Calculated properties

SCAN predicts that B2 RuTi [Pm-3m] has a density of states within about 0.2 eV of the Fermi level of 0.210 states/eV per atom and a mean Fermi velocity of 7.526 10⁵ m/s.

WC predicts that HfTiW<sub>2</sub>Mo<sub>2</sub> [Imm2] (+2% biaxial strain in (001), no Poisson relaxation) has a density of states within about 0.2 eV of the Fermi level of 0.509 states/eV per atom, an energy relative to the unstrained cell of 20.14 meV/atom and a mean in-plane stress, positive in tension of 8.901 GPa.